First-principles data

Ba2RhO4 in I4/mmm by r2SCAN meta-GGA -> plasma energy (minimum over polarisation directions) 0.26 eV, fraction of incident solar radiation absorbed by a flat surface 73 %, luminous transmittance in daylight (200 nm film) 3 %
AuLiNa in Pnma, wavelength: 633, thickness: 10 by DFT (PBE) -> plasma energy (minimum over polarisation directions) 3.56 eV, energy width ΔE of the transparent range above the lowest plasmon resonance 0.00 eV, reflectivity at 633 nm 77 %, localised surface plasmon Q factor (−ε1/ε2) for 633 nm light 1.96, color coordinate L* 88, a* -11